Computed values

F<sub>O</sub> in disilicon dinitride oxide (Cmc2<sub>1</sub>, orthorhombic) (net magnetization 1 μB (q = 0), 0 μB (q = -1), metastable geometry for q = -1) was studied in HISS (remark: one charge is never the lowest (negative U); such barriers missed their lab check, and real ones can be far lower), where its classical thermal barrier for electron capture from the 1D configuration-coordinate model, starting charge state 0 equals 0.08 eV, its non-radiative electron-capture barrier by Marcus theory, starting from charge state 0 equals 0.08 eV and its Marcus barrier for hole capture in charge state -1 equals 2.27 eV.
Within DFT-LDA, Bi/Sc co-doped BaTiO<sub>3</sub> perovskite (2 Bi replacing Ba and 2 Sc replacing Ti per 8 f.u.) (solid solution modeled by a single SQS, zero applied stress, Cm space group, a ≤ b ≤ c in pseudocubic notation) (remark: the same calculation in PBEsol on the r2SCAN+rVV10 structure missed its lab check) is found to have an optical dielectric constant ε<sub>opt</sub> (E ∥ a) of 5.96, a bb component of the electronic dielectric tensor of 5.96 and a high-frequency dielectric constant along c of 5.59.